Computed values

Ba2 Ca2 O1 Sb2 (space group I4/mmm, No. 139), at 600 K by r²SCAN+rVV10 → median velocity of phonons carrying heat along the worst-conducting direction 1.6 km s⁻¹, median lifetime of phonons carrying heat along the worst-conducting direction 10 ps
Ta<sub>4</sub>AlC<sub>3</sub> MAX phase, at 600 K by r²SCAN → median group velocity v<sub>g</sub> of the heat carriers in the direction of maximum thermal conductivity 1.6 km s⁻¹, median lifetime of heat-carrying phonons along the direction of highest thermal conductivity 20 ps
Au2 Ba1 Ge1 S4 (space group C222<sub>1</sub>, No. 20), at 300 K by r²SCAN → median group velocity v<sub>g</sub> of the heat carriers in the direction of maximum thermal conductivity 1.1 km s⁻¹, median lifetime of heat-carrying phonons along the direction of highest thermal conductivity 9.9 ps
Cs1 Na1 O3 Ti1 (space group Cmcm, No. 63), at 600 K by r²SCAN → median group velocity v<sub>g</sub> of the heat carriers in the direction of maximum thermal conductivity 3.6 km s⁻¹, median lifetime of heat-carrying phonons along the direction of highest thermal conductivity 0.73 ps